First-principles data

Q: What does BLYP+D3(BJ) give for BaO4Br2 (space group Ccce)?
A: The heat of formation is -1.04 eV per atom.

Task: estimate the SCAN+rVV10 result for V3W5 (space group P4/mmm) (on the lattice of Ta3W5).
Answer: calculated band gap 0.00 eV